Calculated properties

compound	symmetry	system	measured	method	remark	result
Ge2BiGaTe5	R3m	Al(Ge) center (site 1 of 2), 12.5% Al substitution	-	LDA	-	density of states within about 0.4 eV of the Fermi energy 0.357 states/eV per atom
Ti3HfCN3	Pm-3m	neutral N vacancy, 32-atom cell, from the pure elements	-	HSE06	doubtful: it includes the strain energy of another functional's geometry	ΔEf 2.9 eV
(10-10) Ru3Ir2Co surface	P-3m1	film thickness 9.2 Å	-	r²SCAN	-	surface formation energy 2.9 J/m^2
(0001) Sr3IrN3 surface	P6_3/m	film thickness 7.9 Å	-	SG4	-	density of states within about 0.2 eV of the Fermi energy 0.824 states/eV per atom
Li2AgTlCl6	R3	Ge(Tl) center, 1 of 4 replaced	-	HSE06	-	substitutional energy 0.4 eV
ScCrAs2	R-3m	(11-20) surface, 5.6 Å film	-	HSE06	-	total magnetic moment per atom 0.8 μB per atom
NiCu	I41/amd	-	-	PBEsol+DMFT	-	highest long-lived on-site d-electron moment in the paramagnetic (PM) phase 0.252 μB; maximum instantaneous local moment of a d shell 0.993 μB; quasiparticle mass enhancement 1.954
(11-20) LaOH surface	R-3m	film thickness 6.0 Å	-	HISS	-	valence band maximum below the vacuum level 4.7 eV
VMo	-	(001) surface slab, ~12 Å thick ({100} of the parent cubic lattice), outermost Mo replaced by Cr	-	r²SCAN	doubtful	total magnetic moment per atom 0.5 μB per atom
Pt3In	C2/m	Pb(In) center, 1 of 8 replaced	-	SCAN+rVV10	-	density of states within about 0.4 eV of the Fermi energy 0.655 states/eV per atom
LiLuNiGe	F-43m	Mg(Li) center, 1 of 8 replaced	-	HSE06	-	calculated E_LUMO − E_HOMO 0.000 eV
Fe3In	P6_3/mmc	-	-	MACE-MPA-0 (machine-learned potential)	-	enthalpy of formation 0.2 eV atom⁻¹
cuprous oxide (Cu2O)	Pn-3m	(311) face, film thickness 7.6 Å	Cu2O (cuprite, Pn-3m): electron affinity 3.1 eV (300 K, approximate value)	HISS	-	E_vac − E_CBM 5.0 eV
(11-20) MgSn4Te5 surface	R-3m	film thickness 8.8 Å	-	PBEsol	-	valence band maximum below the vacuum level 4.7 eV
(100) Be2SnGeP4 surface	I-4	film thickness 10.5 Å	-	vdW-DF2	doubtful: the cells may differ in a second way, such as a distortion that only some of them made, so their differences needn't come from the stated change	valence band maximum below the vacuum level 5.4 eV
Bi2SeO6	Ccce	-	-	PBEsol	-	enthalpy of formation -1.1 eV atom⁻¹
(101) FeCo3Ga2 surface	P4/mmm	film thickness 8.1 Å	-	HISS	-	density of states within about 0.2 eV of the Fermi energy 0.227 states/eV per atom; spin polarization near EF 27.47 %; largest local spin magnetic moment μ_spin 3.391 μB
(100) KPdH surface	Cmcm	film thickness 10.9 Å	-	vdW-DF2	-	E_vac − E_CBM 2.9 eV
Ca2AgZn2P3	P63/mmc	neutral P-on-Ag antisite, 48-atom cell, from the pure elements	-	PBEsol	-	ΔEf 0.9 eV
(010) Ag2MnCr2S6 surface	C2/m	film thickness 10.2 Å	-	HLE16	-	E_vac − E_CBM 6.4 eV
(100) BPSe4 surface	I-4	film thickness 11.2 Å	-	r²SCAN+rVV10	-	E_vac − E_CBM 4.0 eV
Ge5Si3C6	Cm	As(Si) center (site 3 of 3), 1 of 9 replaced	-	GFN1-xTB (tight binding)	-	density of states within about 0.4 eV of the Fermi energy 0.151 states/eV per atom
Ta3W2Mo	Pm	neutral V(Ta) center (next to 4 Mo, 4 Ta and 6 W), 36-atom simulation cell	-	HSE06	-	density of states within about 0.4 eV of the Fermi energy 0.637 states/eV per atom
Ti2ZnGe3	-	(110) surface slab, about 8 Å thick, orientation given in the ordered crystal's axes, with zirconium in place of the outermost titanium	-	PBEsol	-	nearest-neighbor distance averaged over all atoms 2.566 angstrom; separation of the outermost nuclei along the surface normal 7.379 angstrom; substituent–host NN distance in the slab 2.593 angstrom
Fe5Co3	P4/mmm	-	-	r²SCAN+rVV10	-	density of states within about 0.4 eV of the Fermi energy 0.331 states/eV per atom; spin polarization near EF -18.09 %; largest local spin magnetic moment μ_spin 2.971 μB
Y4Ga2Sn3Ge	Cm	-	-	HSE06	-	V/N 25 Å^3/atom
PdCu4In	F-43m	Fe(Cu) center, 1 of 16 replaced	-	SevenNet-l3i5 (machine-learned potential)	-	substitutional energy 0.8 eV
(010) Ti4Mo surface	P2_1/m	film thickness 4.4 Å	-	BEEF-vdW	doubtful: it includes the strain energy of another functional's geometry	surface formation energy 1.9 J/m^2
(100) Pd8GaTe2 surface	P-1	film thickness 8.1 Å	-	PBEsol	-	density of states within about 0.2 eV of the Fermi energy 0.578 states/eV per atom
Zr2WSi2	P4/mbm	-	-	r²SCAN	-	density of states within about 0.4 eV of the Fermi energy 0.344 states/eV per atom; elastic stiffness constant C13 114.2 GPa; elastic stiffness constant C33 260.1 GPa; elastic stiffness constant C44 144.5 GPa; isotropic Poisson ratio (VRH) 0.235; polycrystalline P-wave velocity 6.381 km/s
MoWO6	P4mm	Ta(W) center, 1 of 4 replaced	-	WC	doubtful: it includes the strain energy of another functional's geometry	substitutional energy -0.4 eV
K2Ag2TiSe4	C222	Sr(K) center, 1 of 8 replaced	-	HSE06	-	length of lattice vector a 6.161 angstrom; unit cell dimension b 13.55 angstrom; lattice constant c 6.129 angstrom; average distance from the impurity site to the 18 nearest atoms 3.893 angstrom; change in average atomic volume -0.952 %